Calculated properties

Q: What does r2SCAN+rVV10 give for Pb(NH₃)₂Br₂ [C2/m]?
A: The effective mass of electrons along the crystallographic b axis is 0.29 m_0, the effective electron mass at 18° to the [101̄] direction is 1.1 m_0 and the effective electron mass at 24° to the [101] direction is 14 m_0.